Simulation summary

Compound & Symmetry & System & Method & Result \\
\hline
Zr$_2$IrSn & P2$_1$/m, no. 11 & - & r2SCAN meta-GGA & theoretical density 9.60 g cm⁻³; signed distance to the hull of all other phases (positive above) 42 meV atom⁻¹; cohesive energy of the solid 6.21 eV per atom; N(E$_F$) 0.70 per eV per atom \\
NiFeO$_2$(OH)$_2$ & Cc, no. 9 & - & r2SCAN+U & theoretical density 4.73 g cm⁻³; signed distance to the hull of all other phases (positive above) 42 meV atom⁻¹ \\
MoFeMn$_{2}$O$_{6}$ & R3 & - & r2SCAN+U & theoretical density 5.36 g cm⁻³; signed distance to the hull of all other phases (positive above) 48 meV atom⁻¹ \\
Ga$_2$AlSbTe$_6$ & C2/m, no. 12 & - & r2SCAN+rVV10 & theoretical density 5.39 g cm⁻³; signed distance to the hull of all other phases (positive above) 52 meV atom⁻¹; cohesive energy of the solid 3.07 eV per atom \\
Cu$_3$NbO$_4$ & P$\bar{1}$, no. 2 & - & r2SCAN meta-GGA & theoretical density 5.49 g cm⁻³; signed distance to the hull of all other phases (positive above) 36 meV atom⁻¹; cohesive energy of the solid 5.20 eV per atom \\
RhTaO$_4$ & I4$_1$md, no. 109 & - & r2SCAN meta-GGA & theoretical density 8.58 g cm⁻³; signed distance to the hull of all other phases (positive above) 12 meV atom⁻¹; cohesive energy of the solid 6.28 eV per atom \\
Rb$_2$NiSe$_3$ & Pnma, no. 62 & - & r2SCAN meta-GGA & theoretical density 4.32 g cm⁻³ \\
Li$_2$Sc$_4$HfV$_2$N$_8$ & P3m1, no. 156 & - & r2SCAN meta-GGA & theoretical density 5.56 g cm⁻³; signed distance to the hull of all other phases (positive above) 81 meV atom⁻¹; cohesive energy of the solid 5.99 eV per atom; N(E$_F$) 0.19 per eV per atom \\
Gd2Ni2O5 & Pbam & - & r2SCAN+U & theoretical density 7.93 g cm⁻³; signed distance to the hull of all other phases (positive above) 122 meV atom⁻¹ \\
W$_3$Sn$_2$ & P$\bar{3}$m1, no. 164 & NM calculation & r2SCAN meta-GGA & theoretical density 11.44 g cm⁻³; cohesive energy of the solid 6.04 eV per atom; N(E$_F$) 0.276 per eV per atom \\
Na$_4$TlNiO$_3$ & P4/mmm, no. 123 & - & r2SCAN meta-GGA & theoretical density 4.85 g cm⁻³; signed distance to the hull of all other phases (positive above) 86 meV atom⁻¹; cohesive energy of the solid 3.31 eV per atom; N(E$_F$) 0.02 per eV per atom \\
CrPoBr & P2$_1$/m, no. 11 & - & r2SCAN+rVV10 & theoretical density 6.84 g cm⁻³; signed distance to the hull of all other phases (positive above) -29 meV atom⁻¹; cohesive energy of the solid 3.17 eV per atom \\